Computed values

The band of the Hf-O stretch of OH bonded to Hf and Zn (one mode per cell) at the reacting site after the step Hf-O-H* + ZnEt2 → Hf-O-ZnEt* + C2H6 (earlier: HfCl4 binds at O-H and loses Cl as HCl, then H2O replaces the grafted group's Cl with OH, releasing HCl (three times)) on α-cristobalite SiO2(101) with 4.9 single silanols per nm² (1.6 nm² cell) was studied in PBEsol (remark: another conformer than in r2SCAN+rVV10; the product may have lower forms), where its average length of the bonds undergoing the stretching vibration equals 1.989 angstrom. Within r2SCAN+rVV10, the band of the Si-Si stretch of SiH bonded to two Cl and Si (mixed with the symmetric Si-Cl stretch of Cl bonded to Si; motion of the slab's own bonds; one mode per cell) at the reacting site after the step SiH2Cl2(g) → SiHCl2* + H* (at the two atoms of one dimer (bare Si and bare Si)) on bare Si(001) slab with the (2×1) reconstruction (in-plane cell area of 2.4 nm²) (remark: the product may have lower forms) is found to have an average length of the bonds undergoing the stretching vibration of 2.319 angstrom, a Cartesian harmonic force constant k coupling the two atoms along their bond of 9.9 eV/Å² and a band composition (share of the assigned motion) of 32 %.